With r2SCAN+rVV10, quasi-harmonic to first order, we obtain for BaNi2 [P21/m] a mean linear thermal expansion from 300 to 1000 K by r2SCAN of 10.9 10⁻⁶/K, a thermal pressure coefficient at 300 K by r2SCAN of 0.58 MPa/K, a mean Grüneisen parameter at 300 K by r2SCAN of 0.40 and a mean linear thermal expansion at 300 K by r2SCAN with dispersion forces of 10 10⁻⁶/K.

Calculations on Ag2Sc3AsTe4 [R-3m] with r2SCAN+rVV10, quasi-harmonic to first order yield a mean linear thermal expansion from 300 to 1000 K by r2SCAN of 12.3 10⁻⁶/K, a thermal pressure coefficient at 300 K by r2SCAN of 2.08 MPa/K, a mean Grüneisen parameter at 300 K by r2SCAN of 1.39 and a mean linear thermal expansion at 300 K by r2SCAN of 11.9 10⁻⁶/K.

Calculations on Cd4Te3Se [P-43m] with r2SCAN+rVV10, quasi-harmonic to first order yield a mean linear thermal expansion from 300 to 1000 K by r2SCAN of 4.7 10⁻⁶/K, a thermal pressure coefficient at 300 K by r2SCAN of 0.59 MPa/K, a mean Grüneisen parameter at 300 K by r2SCAN of 0.49 and a mean linear thermal expansion at 300 K by r2SCAN of 4.4 10⁻⁶/K.